crystal; space group; functional; resistivity–mean free path product along the worst axis [×10⁻¹⁶ Ω m²]
tetragonal intermetallic MgIrIn; #131; r2SCAN; 22.6
orthorhombic intermetallic Rh2CuZn3; #65; r2SCAN; 20.6